| Compound | Space group | Functional | Mean distance between the iron site and the 12 closest atoms [Å] |
|---|---|---|---|
| FePtNi2 | P2/m, No. 10 | GGA-PBEsol | 2.570 |